Calculated properties

| crystal | symmetry | case | functional | remark | result | expt. |
|---|---|---|---|---|---|---|
| Sn2Ge2S2TeSe | Pm | - | rev-vdW-DF2 | - | enthalpy of formation -0.39 eV atom⁻¹ | - |
| AlBAsSb | R3m, no. 160 | - | LDA | doubtful: it includes the strain energy of another functional's geometry | enthalpy of formation 0.36 eV atom⁻¹ | - |
| Ba₂BiNbO₆ | C2/m, no. 12 | - | TASK | doubtful | hole eff. mass (directional harmonic avg.) 0.380 m_e | - |
| La₂O₂Se (lanthanum oxyselenide) | I4/mmm, no. 139 | -1% biaxial strain in the (001) plane | r2SCAN | - | lowest zone-center optical phonon frequency (negative if imaginary) 78.90 1/cm; orientation-averaged phonon thermal conductivity at 300 K 10.19 W/mK; κL perpendicular to c at 300 K 12.64 W/mK; c-axis phonon thermal conductivity κph at T = 300 K 5.282 W/mK; isotopically pure lattice thermal conductivity κ_pure at 300 K, averaged over x, y and z 10.40 W/mK | - |
| Ti₂Si₃C₅ | I-4m2, no. 119 | - | PBEsol | - | Voigt–Reuss–Hill shear modulus 83.93 GPa; Hill-averaged Young's modulus 220.6 GPa; elastic stiffness coefficient c11 392.5 GPa; elastic stiffness coefficient c12 51.93 GPa; elastic stiffness coefficient c13 142.1 GPa | - |
| YV₂Sn₂ | I4/mmm, no. 139 | on the lattice of YV2Ge2 | HSE06 | - | lowest zone-center optical phonon frequency (negative if imaginary) 81.69 1/cm | - |
| Hf₄RhIn | P4/mmm, no. 123 | +1.2% biaxial strain in the (001) plane | TASK | - | D(E) averaged from about 0.2 eV below to about 0.2 eV above EF 0.509 states/eV per atom | - |
| cadmium silicon phosphide chalcopyrite | - | -1% biaxial strain in the (100) plane | HSE06 | - | calculated band gap Eg 1.93 eV | unstrained CdSiP2 (chalcopyrite, I-42d): band gap 2.2 eV (298 K) |
| PbF4 | I4/mmm | +1.5% biaxial strain in the (001) plane, other dimensions held | rev-vdW-DF2 | - | strain energy per atom 4.169 meV atom⁻¹; average of the two in-plane principal stresses (tension taken as positive) 2.973 GPa | - |
| MgHg6Te7 | R3m | +1.6% uniaxial strain along [0001] | r2SCAN | - | lowest zone-center optical phonon frequency (negative if imaginary) 13.16 1/cm | - |
| WRhAl | P3₁12, no. 151 | - | PBEsol | - | volume 14.4 Å^3/atom | - |
| TaNbMo₂ | Fm-3m, no. 225 | - | SevenNet-l3i5 (machine-learned potential) | - | lowest zone-center optical phonon frequency (negative if imaginary) 117.7 1/cm | - |
| AuSn₂ | Pnnm, no. 58 | +3% biaxial strain in the (010) plane | LDA (VWN) | - | D(E) averaged from about 0.2 eV below to about 0.2 eV above EF 0.475 states/eV per atom | - |
| PtNiSi₄ | R-3m, no. 166 | - | revTPSS | - | D(E) averaged from about 0.2 eV below to about 0.2 eV above EF 0.322 states/eV per atom | - |
| BaCaAs₂ | P-6m2, no. 187 | -2% uniaxial strain along [1-100] | SG4 | - | strain energy per atom 2.128 meV atom⁻¹; uniaxial stress σ (positive in tension) -1.069 GPa | - |
| GePTe₃ | R-3, no. 148 | -1.5% biaxial strain in the (0001) plane | vdW-DF3-opt2 | without LO-TO splitting | highest phonon wavenumber at q = 0 (without LO–TO splitting) 286 1/cm | - |